Q: What does transition-state theory on ωB97M-V//r2SCAN+rVV10 give for the etch step (*Si)2(*SiCl)GeCl + HCl(g) → (*Si)2GeCl2 + *SiHCl (HCl breaking the Ge-Si dimer bond; Ge in place of the reacting Si atom) on Si(100)-(2×1):Cl with one Cl on each dimer atom (1.18 nm² surface cell) (remark: r2SCAN+rVV10 missed its lab check on barriers; a lower path may exist)?
A: The log10 of the pseudo-first-order rate constant in s⁻¹ per free site, from the gas at 1 Torr and 25 °C is -31.5, the log10 of the pseudo-first-order rate constant in s⁻¹ per free site, from the gas at 1 Torr and 250 °C is -16.7, the log10 of the pseudo-first-order rate constant in s⁻¹ per free site, from the gas at 1 Torr and 600 °C is -8.6, the log10 of the first-order rate constant in s⁻¹ for reaction of the adsorbed reactant at 25 °C is -24.9 and the log10 of the first-order rate constant in s⁻¹ for reaction of the adsorbed reactant at 250 °C is -9.2.